Relaxed structures from a DFT study of a free-standing 0.56 nm diameter [110] nanowire of Al3Zr (I4/mmm); D023 structure, 8 atoms per repeat

They can include metastable forms, forms that only their symmetry keeps from distorting, and reference structures, such as a clean host or a free molecule. Many lattices were held, and may come from another functional.

A wire (6 Al and 2 Zr atoms), relaxed in PBEsol:
8
Lattice="5.654 0 0 0 15.4 0 0 -7.7 13.3368" pbc="T F F"
Al 1.413 3.85 5.289
Al 4.241 3.85 5.29
Zr 0 1.866 6.669
Al 2.827 1.961 6.668
Al 0 5.739 6.668
Zr 2.827 5.834 6.668
Al 1.413 3.85 8.047
Al 4.241 3.85 8.047

A wire (6 Al and 2 Zr atoms), relaxed in r2SCAN:
8
Lattice="5.654 0 0 0 15.4 0 0 -7.7 13.3368" pbc="T F F"
Al 1.413 3.85 5.287
Al 4.241 3.85 5.287
Zr 0 1.858 6.668
Al 2.827 1.993 6.668
Al 0 5.707 6.668
Zr 2.827 5.842 6.668
Al 4.241 3.85 8.05
Al 1.413 3.85 8.05

A wire (6 Al and 2 Zr atoms, net moment 1.2 μB), relaxed in r2SCAN:
8
Lattice="5.654 0 0 0 15.4 0 0 -7.7 13.3368" pbc="T F F"
Al 1.414 3.85 5.254
Al 4.24 3.85 5.254
Zr 0 1.9 6.668
Al 2.827 2.009 6.668
Al 0 5.691 6.668
Zr 2.827 5.8 6.668
Al 1.414 3.85 8.082
Al 4.24 3.85 8.082
